DFT results

formula; case; theory; remark; result
a-Al2O3 with OH coverage of 7.2 nm⁻²; "surface O atom (bonded to Al, and to W of the adsorbate; 0.5 Å below the adsorbate-free surface's top heavy atom) beside the adsorbed product of the step O-H* + WF6 → O-WF5* + HF, areal coverage of 0.90 per square nanometer"; r2SCAN+rVV10; "one small patch, and a learned potential made the glass; the surface is metastable, as it has a lower form; the product may have lower forms"; "oxygen–aluminum bond length 1.89 angstrom; d(O–W_ads) 1.77 angstrom"
pristine aluminum (111) substrate; O atom (bonded to 3 Al of the surface) of reacted N2O (split into N2 (with no bond to the surface) and O (on Al)), areal coverage of 0.91 per square nanometer; r2SCAN+rVV10; other products may be lower; "adsorbate–surface O–Al bond length 1.84 angstrom; vertical distance above the highest heavy atom of the adsorbate-free surface 0.8 angstrom"